First-principles data

InGaZnO4 (R3m) with [W_Ga] = 4.9×10²⁰ cm⁻³ (4% of all Ga sites), Ga–Zn layer-segregated crystal, periodically repeated neutral dopant, fixed undoped r2SCAN cell, 3m-symmetric site, no spin–orbit coupling
functional: TASK on r²SCAN geometries
remark: not checked against measurements; another form is close in energy, and other methods may prefer it
calculated ε̄_d(maj) − E_V of the in-gap W d level, majority spin: 2.30 eV
calculated bottom of the majority-spin tungsten d band inside the band gap above the valence-band edge: 2.30 eV
calculated E_top(W d, majority spin, in gap) − E_VBM: 2.31 eV
filling of the majority-spin tungsten d level in the gap: 100 %
fraction on W of the majority-spin W d level in the gap: 71 %